Simulation summary

amorphous HfO2 with 6.7 OH per nm², Hf atom (in C12H33HfN4; bonded to 4 N, and to 2 O of the surface) of reacted Hf(NEtMe)4 (turned into C12H33HfN4 (with H from the slab, on O)), coverage 0.42 per nm² by r2SCAN ΔSCF on r2SCAN+rVV10 geometries (remark: not checked against measurements; one small patch, and a learned potential made the glass; other products may be lower; less sure for a transition metal in a compound) -> shift in Hf 4f7/2 binding energy from that of Hf with 4 N nearest neighbours in Hf(NEtMe)4 vapour -0.43 eV, ΔBE_initial(Hf 4f7/2) vs. Hf bonded to 4 N in gaseous Hf(NEtMe)4 0.31 eV, final-state relaxation contribution to the Hf 4f7/2 XPS shift relative to Hf bonded to 4 N in the gas-phase Hf(NEtMe)4 molecule -0.74 eV